DFT results

NaBa4Ta3O12 [Im-3m] / DFT-PBEsol / formation energy from the elements -2.98 eV atom⁻¹
RuTiSr2O6 [No. 225] / DFT-r2SCAN / largest on-site spin moment 1.250 μB / Hill-averaged Poisson ratio 0.272 / isotropic aggregate V_P 7.548 km s⁻¹ / v_t (polycrystal) 4.226 km s⁻¹ / θ_D from the mean sound velocity 611.5 K